{"formula": "Y2HfN3", "sg": "I4/mmm", "xc": "r2SCAN meta-GGA", "cell volume per atom [Å³ per atom]": 13}
{"formula": "Pt2Pd2Ag", "sg": "C2/m", "xc": "r2SCAN meta-GGA", "cell volume per atom [Å³ per atom]": 15}
{"formula": "ordered Ge0.6Si0.4", "sg": "I4_1/amd", "xc": "MACE-MPA-0 (machine-learned potential)", "cell volume per atom [Å³ per atom]": 22}
{"formula": "B3P2Sb", "sg": "P3m1", "case": "-1.5% equibiaxial strain in (0001)", "xc": "revTPSS", "cell volume per atom [Å³ per atom]": 13}